First-principles data

Task: estimate the rev-vdW-DF2 result for Fe3C-type Pd3Si.
Answer: highest phonon frequency, without LO-TO splitting 381 cm-1, zero-point energy 0.033 eV/atom and vibrational entropy at 298 K per mole of formula units 133.8 J/(mol K)

Task: estimate the scalar-relativistic PBE0 result for a free pair of neutral nitrogen and aluminum atoms (lowest electronic state found, head-on collision, by centre-of-mass energy) (remark: not checked against measurements).
Answer: distance of closest approach (at 1000 eV) 0.2972 Å and distance of closest approach (at 3000 eV) 0.1675 Å

Task: estimate the r²SCAN+rVV10 result for a 5-atom Co cluster on monolayer 1T-PtSe2 (lowest form found, unreacted with the surface) (remark: this method missed its lab check; rests on an intact structure that is metastable against reacting with the surface; the flat form isn't level).
Answer: binding energy per atom against isolated adatoms (positive if bound) 0.55 eV, energy to detach one atom as an isolated adatom 0.81 eV, binding energy per atom against free atoms (positive if bound) 2.90 eV and energy to split into adsorbed clusters of 3 and 2 atoms 1.41 eV

Task: estimate the r2SCAN result for one oxygen atom introduced into the amorphous TaC structure (in one cell, at the most stable site, with nearby atoms Ta 2.03, Ta 2.12, Ta 2.12, Ta 2.36 Å away) (remark: a learned potential made the glass).
Answer: Bader charge of O -1.32 e, rough partial volume of O 5.8 Å³ and largest displacement of a host atom (one of Ta) 0.16 Å